First-principles data

pristine nickel (111) substrate, surface Ni atom (bonded to 9 Ni, and to O of the adsorbate; level with the adsorbate-free surface's top heavy atom; one of 3 alike) beside reacted MoO2Cl2 (split into ClMoO2 (on Ni) and Cl (on Ni)), surface concentration Γ = 1.20 nm⁻²
functional: r2SCAN+rVV10
remark: other products may be lower
shortest bond length Ni-Ni: 2.42 Å
longest bond length Ni-Ni: 2.60 Å
bond length Ni-O (to the adsorbate): 2.03 Å